crystal & symmetry & system & functional & remark & result \\
\hline
D88 pentatitanium trisilicide & - & substitutional Pt impurity at the Si site, 1-in-12 replacement & r2SCAN & - & substitution energy E_sub 0.5 eV \\
Cd₃S₂Se(010) slab & Cc & 3.6 Å thin film & HSE06 & - & surface energy 0.3 J/m^2 \\
CaPd₆Sn₆ & C2/m & substitutional In impurity at the Sn site (site 2 of 3), 1-in-12 replacement & PET-OMat-S (machine-learned potential) & - & substitution energy E_sub -0.1 eV \\
matlockite-type BaFCl(100) slab & P4/nmm & 8.7 Å thin film & r2SCAN & - & VBM depth below vacuum 6.6 eV \\
Na2ThF6 & P321 & (10-10) surface, 15.6 Å film & HISS & - & calculated Eg 9.6 eV \\
TaW₃Se₅Te₃ & P3m1 & neutral Se self-interstitial, 48-atom simulation cell, with respect to the elemental phases & HSE06 & doubtful: it includes the strain energy of another functional's geometry & formation energy 3.4 eV \\
Sr₂SbBr(110) slab & I4₁/amd & 9.2 Å thin film & PET-OMAD-S (machine-learned potential) & - & surface energy 0.6 J/m^2 \\
Nb3MoCo8 & Cm & neutral Nb-on-Co antisite (site 6 of 6), 36-atom cell & HSE06 & - & density of states within about 0.4 eV of the Fermi energy 0.802 states/eV per atom \\